Calculated properties

[PBE+D3(BJ)] rhombohedral BiSb3SeTe5 (R3m), phosphorus at the selenium position, on 1 of 4 sublattice sites: lattice constant a = 4.230 Å, lattice constant c = 59.34 Å, mean distance from the doped site to its 3 nearest neighbours = 2.766 Å, change in volume per atom = -1.423 %
[GGA-PBEsol] InGaS3 (R3c): lattice constant a = 6.362 Å, lattice constant c = 17.03 Å, density = 4.685 g/cm³, mean distance to the nearest neighbour = 2.433 Å, mean distance from In to its 6 nearest neighbours = 2.605 Å
[GGA-PBE] rhombohedral ordered Cs0.25K0.75Cl (R-3m): lattice constant a = 4.609 Å, lattice constant c = 45.50 Å, density = 2.333 g/cm³, mean distance to the nearest neighbour = 3.239 Å, shortest distance between two atoms = 3.209 Å
[GGA-PBEsol] monoclinic ordered Ge0.3125Si0.6875 (Pm), antimony at the germanium position (site 3 of 5), on 1 of 10 sublattice sites: lattice constant a = 6.761 Å, lattice constant b = 3.930 Å, lattice constant c = 12.95 Å, mean distance from the doped site to its 4 nearest neighbours = 2.584 Å, change in volume per atom = 1.066 %